Compound; Symmetry; Case; Theory; Remark; Ionization potential [eV]
NiTaO4 (nickel tantalum oxide); I41md; (1 0 0) face, 9.8 Å thick film; r2SCAN+rVV10; -; 7.29
LiVSe2; R3m; (11-20) surface, 10.1 Å film; SCAN+rVV10; -; 4.97
YHBrI; P63mc; free-standing 2D crystal, 2L; rVV10; doubtful; 5.96
BeCdSe2 (beryllium cadmium selenide); Pmc21; (0 1 0) face, 13.9 Å thick film; r2SCAN; -; 5.70
CaMoO4; I41/amd; (110) surface, 10.4 Å film; r2SCAN+rVV10; -; 7.97
Mg3SSe2; Immm; (0 1 0) face, 10.7 Å thick film; HSE06; -; 5.72
Cs2PdS2 (cesium palladium sulfide); Cmc21; (1 0 0) face, 7.4 Å thick film; HSE12+SOC; -; 3.01
K4CdBi2 intermetallic; R-3m; (11-20) face, 12.2 Å thick film; LDA; -; 3.23
LiSn3BiTe5 (lithium tin bismuth telluride); -; (11-20)-oriented film, roughly 9 angstroms thick, using the ordered phase's crystallographic axes; HSE06; -; 4.73
ScAgSnS3; Cmcm; (010) surface, 13.7 Å film; HSE06; -; 5.48
Sn3Se4 (tin selenide); C2/m; (1 1 0) face, 3.8 Å thick film; LDA; -; 5.08
Ga4TeSeS2; -; free-standing 2D crystal; LDA; doubtful; 5.55
Y2CI2; P-3m1; free-standing 2D crystal, layer number N = 1; optB88-vdW; -; 5.37
In3BAs2Sb2; Cm; (0 1 0) face, 6.3 Å thick film; HISS+SOC; -; 5.31
ZnAlNO; Pca21; (1 0 0) face, 5.5 Å thick film; HSE06; -; 6.03
Sn2ZnO3 (tin zinc oxide); Pmn21; free-standing 2D crystal, 2L; LDA; -; 5.19
CdInPSe; -; (11-20) film, about 8 Å thick (on the ordered crystal's own axes); HISS; -; 6.25
RbCaCl3 (rubidium calcium chloride); R3c; (11-20) face, 7.5 Å thick film; BEEF-vdW; -; 7.20
corundum-type Ti2O3; -; (11-20) face, 10.1 Å thick film; HSE06; doubtful: this k-mesh is coarse for a metal; 4.08
Mg2Zn3S5; I-4m2; (100) surface, 3.9 Å film; LDA; -; 6.41
Cs2IrOCl5; Cmcm; (0 0 1) face, 12.9 Å thick film; PBEsol; -; 6.13
AgAlTe2; -; (010) film, about 9 Å thick ({110} on the underlying cubic axes), with Se for the outermost Te; r2SCAN; -; 5.59
MgBeSe2; Cm; (010) surface, 5.8 Å film; PBEsol; -; 5.91
YBr3 (yttrium bromide); R-3; free-standing 2D crystal, 3L; LDA; -; 7.52